DFT results

Within RPA@PBEsol//r2SCAN+rVV10, Mo(CO)6 adsorbed on the hydroxylated monoclinic HfO2 (001) surface (7.6 bridging OH/nm²) (coverage 0.95 per nm², intact) (remark: not checked against measurements) is found to have an adsorption energy, negative when adsorption is favourable of -0.54 eV.